Au2ZrGa [Fm-3m], (110) surface, slab: large | BEEF-vdW, on RPBE's structures | H adsorption energy (BEEF-vdW): 0.13 eV
CdZn₂Te₃ [Cc] | HSE06 | calculated smallest valence-to-conduction band separation at the same k-point: 1.89 eV | calculated SOC-corrected band gap: 1.59 eV | density: 5.59 g/cm³ | energy relative to competing phases: 6 meV per atom
Hf₃Fe₂Si₃ [Cmcm] | r2SCAN+rVV10 | atomic volume: 15.3 Å^3/atom
Ba₂Hf₃O₈ [C2/m] | r²SCAN | energy of the self-trapped hole level above the valence band maximum: 2.20 eV | hole self-trapping energy: 0.816 eV